Calculated properties

Task: estimate the PBEsol result for the Cu-Sn compound CuSn2 (space group Fm-3m, #225).
Answer: weighted surface energy γ̄ (Wulff shape) 0.616 J m⁻², flatness of the minimum-surface-energy crystal shape 1, elongation of the equilibrium morphology 1, degree of sphericity of the equilibrium crystal habit 0.97 and E_form (5 nm NP) 0.110 eV atom⁻¹

Q: What does r²SCAN+rVV10 with independent particles and HSE06's gap, at long wavelengths give for wurtz-stannite Cu2MgSiSe4 (gap: HSE06, wavelength: 589, thickness: 500)?
A: The n(0) (IPA) is 2.57 and the long-wavelength birefringence in the independent-particle approximation is 0.073.

Task: estimate the r²SCAN+rVV10 result for the rhombohedral Bi2Te3 (0001) surface (space group R-3m, #166).
Answer: ionization energy (IE) calculated with a semilocal XC functional 5.18 eV and electron affinity at the semilocal level 4.49 eV
Measurements on Bi2Te3 (R-3m) find an ionisation energy of 5.3 eV (photoemission threshold) and an electron affinity of 5.2 eV.

Task: estimate the HSE06 result for Cu2MgSiSe3S (space group Cm, #8).
Answer: calculated smallest direct band-gap energy E_g,dir 2.23 eV and calculated band gap including spin-orbit coupling 2.20 eV

Q: What does HSE06 give for calcium magnesium telluride (Ca3MgTe4) (space group Cmmm, #65)?
A: The calculated smallest direct band-gap energy E_g,dir is 2.43 eV, the calculated band gap including spin-orbit coupling is 1.92 eV, the mass per unit volume is 4.40 g/cm3 and the energy above the lowest-energy combination of other phases is 39 meV per atom.

Task: estimate the r²SCAN+rVV10 result for In36OsTe18Se17 (space group P3m1, #156).
Answer: largest atomic magnetic moment 0.50 μB, magnetic polarization J 0.00 T, absolute DOS spin polarization at E_F 6 % and energy gain of the FM state over the most stable alternative spin configuration 5 meV per magnetic atom

Task: estimate the r²SCAN+rVV10 result for indium selenide (In23Se28) (space group Cm, #8).
Answer: shear modulus G 21 GPa and Young's modulus 53 GPa

Q: What does the study of a defect (r²SCAN, against HSE06's band edges) give for the P_{Te} defect in chalcopyrite CuAlTe2?
A: The E_form (mid-gap Fermi level, growth conditions favoring the defect) is 0.10 eV.

Task: estimate the r²SCAN result for manganese cobalt silicide (Mn2Co3Si) (space group P-3m1, #164).
Answer: largest atomic magnetic moment 3.17 μB, magnetic polarization J 1.58 T, absolute DOS spin polarization at E_F 100 % and energy gain of the FM state over the most stable alternative spin configuration 74 meV per magnetic atom

Q: What does r²SCAN give for iron arsenide (FeAs) (space group P63/mmc, #194)?
A: The ΔE_f is -0.06 eV atom⁻¹.
As measured, FeAs (westerveldite, Pnma) has a formation enthalpy of -43.51 kJ/mol (298.15 K).

Task: estimate the HSE06 result for chalcopyrite ZnGeSb2.
Answer: calculated band-gap energy 0.61 eV

Q: What does derived from a search for surface states (r²SCAN+rVV10) give for BaGe2P2 (space group P42mc) (remark: may differ on a face or cut of like energy)?
A: The semi-local surface gap normalised to the bulk value, E_g,surf/E_g,bulk is 69 %.